optB88-vdW gives the Nb₂CN (112̄0) surface in No. 187 (7.4 Å thick) a density of electronic states g(E) within roughly 0.2 eV on either side of the Fermi level of 0.717 states/eV per atom.
r2SCAN meta-GGA gives Cu substituting for Pt in BaPtSb in P-6m2 (1 in 8) (remark: doubtful) a density of electronic states g(E) within roughly 0.4 eV on either side of the Fermi level of 0.462 states/eV per atom.
DFT (PBE) predicts that the beta-iron monoboride (001) surface in No. 62 (8.0 Å thick) has a magnetic moment of 0.89 μ_B/atom.
WC gives a 2D form of silicon arsenide a harmonic mean of the directional hole effective masses of 1.008 m_e.
PET-OMAD-S (machine-learned potential) gives the Li₂CdSnGe₂ (112̄0) surface in No. 160 (8.9 Å thick) an E_surf of 0.55 J/m².
DFT (PBE) gives the MgCdTe₂ (112̄0) surface in No. 156 (9.3 Å thick) a mean nearest-neighbour distance of 2.782 Å, a film thickness measured between the outermost atomic centers of 7.461 Å and a closest atom–atom distance of 2.744 Å.
r2SCAN meta-GGA predicts that Nb substituting for Al in B2 AlRu in Pm-3m (25% Nb) has a density of electronic states g(E) within roughly 0.4 eV on either side of the Fermi level of 0.504 states/eV per atom.
PBE+D3 gives a 2D form of Bi₂Sb₂SeTe₅ in No. 8 (thickness of 2 layers) (remark: doubtful) an ionization potential (IP) of 4.72 eV.